Computed values

rev-vdW-DF2 run on surface-bound O atom on a slab of NiSi(010) with Ni and Si in the top layer, axes b < a < c, the most weakly bound atom of an adsorbed layer of 10.4 O atoms/nm² (6 per cell), with the others left on the surface, most stable site finished: height of O relative to the top atomic plane of the clean surface = 1.34 angstrom, r(O–nearest Si) = 1.66 angstrom, r(O···O) to the closest other O in the layer = 2.54 angstrom, Bader effective charge of O = -1.52 e